First-principles data

| formula | space group | case | method | remark | result |
|---|---|---|---|---|---|
| 2H-MoSe2 | - | Ru substitutional on Mo (Ru_Mo), 1 out of 8 | rVV10 | doubtful: the moment doesn't fit the electron count, so bands are partly filled on this k-mesh | net spin moment of the cell 1.25 μB; largest spin moment on one atom 0.467 μB |
| CrLaS3 | Pnma | (010)-oriented surface, d_slab = 5.7 Å | PET-OMat-S (machine-learned potential) | - | surface energy 0.82 J/m2 |
| Sn3Ga8Ca4Ge | I4/mmm | - | DFT-PBEsol | - | volume 21.1 Å³/atom |
| Sn6Mn6Sc | P6/mmm | Sb substitutional on Sn (Sb_Sn) (site 3 of 3), 1 out of 18 | DFT-r2SCAN | doubtful | substitution energy -0.21 eV |